DFT results

With r2SCAN meta-GGA, we obtain for Li3AlS2 (P3m1) a total magnetic moment per atom of 0.00 Bohr magnetons per atom. Calculations on RuAu3P3 (P-1) with r2SCAN+rVV10 yield a total magnetic moment per atom of 0.00 Bohr magnetons per atom. With r2SCAN+U, we obtain for Li2Mn9GeO12 (P3m1) a total magnetic moment per atom of 0.00 Bohr magnetons per atom. Calculations on YNi2F7 (P21) with r2SCAN+U yield a total magnetic moment per atom of 0.00 Bohr magnetons per atom. Calculations on Sc2Te (P6_3/mmc) with r2SCAN+rVV10 yield a total magnetic moment per atom of 0.00 Bohr magnetons per atom. With r2SCAN+rVV10, we obtain for Mg2NiP2 (I-4m2) a total magnetic moment per atom of 0.00 Bohr magnetons per atom. Calculations on HgNbSe3 (C2) with r2SCAN+rVV10 yield a total magnetic moment per atom of 0.00 Bohr magnetons per atom. Calculations on ThVO4 (I41/amd) with HSE06 hybrid DFT yield a total magnetic moment per atom of 0.00 Bohr magnetons per atom. With r2SCAN+U, we obtain for Mo2O3 (Immm) a total magnetic moment per atom of 0.00 Bohr magnetons per atom. Calculations on Fe(CH6N3)2(SO4)2F (C2/c) with r2SCAN+rVV10 yield a total magnetic moment per atom of 0.00 Bohr magnetons per atom. Calculations on YAl3N4 (P63mc) with r2SCAN meta-GGA yield a total magnetic moment per atom of 0.00 Bohr magnetons per atom. Calculations on Y2GeTe4 (P2/c) with r2SCAN+rVV10 yield a total magnetic moment per atom of 0.00 Bohr magnetons per atom. With r2SCAN meta-GGA, we obtain for SrCaRuH6 (F-43m) a total magnetic moment per atom of 0.00 Bohr magnetons per atom. Calculations on Mn2Al3 (I4/mmm) with r2SCAN+rVV10 yield a total magnetic moment per atom of 0.00 Bohr magnetons per atom. With r2SCAN+rVV10, we obtain for GeSb2Po2Te2 (R-3m) a total magnetic moment per atom of 0.00 Bohr magnetons per atom. With r2SCAN+rVV10, we obtain for Co5Al2Te3 (P-3m1) (remark: the magnetic order is undecided) a total magnetic moment per atom of 0.27 Bohr magnetons per atom.